DFT results

AlGeTe₃ (P3̄1m, trigonal), nanosheet, 2L | r2SCAN meta-GGA | mean electron effective mass 0.23 m_e
Al₂CuNi(110) slab (Fm3̄m, cubic), slab thickness = 10.3 Å | HSE06 hybrid DFT (remark: doubtful: it includes the strain energy of another functional's geometry) | surface energy 1.42 J/m2
Cd₄TeSe₂S (Cm, monoclinic) | HSE06 hybrid DFT | mean electron effective mass 0.12 m_e
Ag₂SrBaSb₂Se₆ (Pm, monoclinic) | PET-OMat-S+D3(BJ) (machine-learned potential) | bulk modulus 40 GPa
Hf3CuC (Cmcm), (110) surface, 12.6 Å film | r2SCAN meta-GGA | surface energy 2.43 J/m2
V₄Zr₃HfC₆N₂ (Pm, monoclinic) | PET-OMAD-S (machine-learned potential) | transverse speed of sound in a polycrystal 4.788 km/s | elastic Debye temperature 723.3 K
Al₄GaAsSb₄(100) slab (Imm2, orthorhombic), slab thickness = 8.6 Å | rev-vdW-DF2 | electron affinity 4.23 eV
Bi₂MnHf₃Sc₃ (P6̄2m, hexagonal), neutral Bi-site vacancy, periodic cell with 27 atoms | GGA-PBEsol | density of states within about 0.4 eV of the Fermi level 1.107 states/eV per atom | spin polarisation near the Fermi level 3.72 % | net spin moment of the cell 2.863 μB | largest spin moment on one atom 0.722 μB
Ni₃PtO₆ (R3, rhombohedral) | HISS | calculated widest gap near the Fermi level 2.510 eV | calculated gap between filled and empty levels 2.510 eV | largest spin moment on one atom 1.753 μB
SnPtO4 (Cmmm), (010) surface, 9.9 Å film | HSE06 hybrid DFT | electron affinity 6.52 eV
Te(001) slab (Pm3̄m, cubic), slab thickness = 16.2 Å | DFT-LDA | density of states within about 0.2 eV of the Fermi level 0.621 states/eV per atom
NaAgIn2Te4 (I-42m), (100) surface, 9.6 Å film | HSE06 hybrid DFT | ionization energy 5.28 eV
GaCuHf₄C₂ (P6̄m2, hexagonal), Ni at the Cu position, substitution level 1/4 | HSE06 hybrid DFT | density of states within about 0.4 eV of the Fermi level 0.360 states/eV per atom
Fe₂ScGeC (Cmcm, orthorhombic) | HSE06 hybrid DFT | net magnetic moment 1.06 μB/atom
Sn₄Rh₂LaCa (P1̄, triclinic) | r2SCAN meta-GGA | density 7.737 g/cm³ | mean distance to the nearest neighbour 2.819 Å | lattice constant a 6.005 Å | lattice constant b 8.644 Å | lattice constant c 8.702 Å | mean distance from Ca to its 13 nearest neighbours 3.397 Å
NdTeCl (P4/nmm, tetragonal) | GGA-PBEsol | calculated band gap 0.00 eV
Sn₂Ti₂ZrSe₁₀ (C2/m, monoclinic) | HSE06+D3(BJ) (remark: doubtful: it includes the strain energy of another functional's geometry) | formation energy -0.95 eV/atom
NbPdGa (I4mm) | PET-MAD-S 1.6 (machine-learned potential) | lowest optical phonon at the zone centre (negative if imaginary) 118.8 cm⁻¹
ordered GaP₀.₅Sb₀.₅, (010) thin film, ~7 Å thick ({11-20} of the parent hexagonal lattice), outermost Ga replaced by B | MGGAC | density of states within about 0.2 eV of the Fermi level 0.265 states/eV per atom
La2Ag3CuAl4 (C222), Sr substituting for La, 1 in 6 | r2SCAN+SOC | density of states within about 0.4 eV of the Fermi level 0.538 states/eV per atom
Nb₂AlScO₈ (Cm, monoclinic), neutral O-site vacancy (site 3 of 8), 36-site supercell, all Δμ = 0 relative to the elemental phases | MACE-MPA-0 (machine-learned potential) | formation energy 5.01 eV
HgFeO(100) slab (C2/m, monoclinic), slab thickness = 4.3 Å | HSE06 hybrid DFT (remark: doubtful) | calculated band gap 0.89 eV
hexagonal Laves phase Ir₂Mg(101̄0) slab, slab thickness = 8.9 Å | GGA-PBEsol | density of states within about 0.2 eV of the Fermi level 0.769 states/eV per atom
CoRhTi₄ (P4/mmm, tetragonal), neutral Rh-site vacancy, periodic cell with 24 atoms | GGA-PBEsol | density of states within about 0.4 eV of the Fermi level 0.918 states/eV per atom | spin polarisation near the Fermi level -0.27 % | largest spin moment on one atom 0.314 μB